DFT results

amorphous multicomponent oxide with In, Ga and Zn cations in a mole ratio of 5:1:3, Zn atom (neighbours O at 1.95, 1.95 and 2.03 Å; H at 1.63 Å; nearest metal Zn at 2.70 Å; 1.63 Å from the defect) at an O vacancy holding one H (charge +1; as H on metal; the missing O was bonded to 2 In and 2 Zn; nearest metals Zn at 1.9 Å, Zn at 2.0 Å, In at 2.2 Å, In at 2.4 Å and Ga at 3.3 Å); LAK on r2SCAN geometries (remark: such values missed their lab check; a learned potential made the glass); ⁶⁷Zn NMR quadrupolar coupling parameter C_Q -17.7 MHz; EFG tensor asymmetry 0.62
Al8SbAs7 (space group F-43m), Fe_Al, ordered alloy, 16e site, first shell of 3 As and 1 Sb atoms, mean neighbour distance 2.49 Å; r2SCAN with HSE06 band edges (remark: a further charge may be stable; this method missed its lab check); highest thermodynamically stable charge state 0.00 e; lowest stable charge state -1 e
uncovered (111) face of rhodium, C atom (bonded to 2 H, N and C; one of 2 alike) of intact adsorbed HNEt2, 1.01 nm⁻² coverage; PBEsol ΔSCF on r2SCAN+rVV10 geometries (remark: not checked against measurements); core-level C 1s binding-energy shift (relative to C bonded to 2 H, N and C in gaseous HNEt2, after adding the adsorbate-free surface's work function) -0.55 eV
hexagonal La2O3 (space group P-3m1), Y on La's site next to Zr on La's site, charge -1, atom: O with 1 Zr at 2.16 Å, 1 Y at 2.21 Å and 2 La at 2.42 Å, 2.2 Å from the defect; HSE06 ΔSCF on r2SCAN geometries (remark: such values missed their lab check); O 1s XPS chemical shift vs. the equivalent site in the defect-free crystal -0.07 eV; ΔEB(O 1s) relative to the perfect-crystal O site average 0.06 eV